DFT results

Calculations on Cu [Fm-3m] (+0.8% uniaxial strain along [110]) with r2SCAN yield an electronic DOS in a window of about ±0.2 eV centered on the Fermi energy of 0.283 states/eV per atom, a mean Fermi speed of 11.51 10⁵ m/s, a strain energy of 0.206 meV/atom and a σ (uniaxial, tension positive) of 1.098 GPa.
Calculations on monoclinic SiSn [Cm, no. 8] with AM05 yield an electronic DOS in a window of about ±0.2 eV centered on the Fermi energy of 0.067 states/eV per atom.
Calculations on tetragonal SnZnNiCo [P4mm, no. 99] (-2.4% biaxial strain in the (001) plane) with SCAN yield an electronic DOS in a window of about ±0.2 eV centered on the Fermi energy of 0.430 states/eV per atom, a spin polarisation near the Fermi level of -15.47 % and a largest atomic spin magnetic moment of 1.272 μ_B.
Calculations on cubic Co₂Nb [Fd-3m, no. 227] with LDA (VWN) yield an electronic DOS in a window of about ±0.2 eV centered on the Fermi energy of 1.560 states/eV per atom.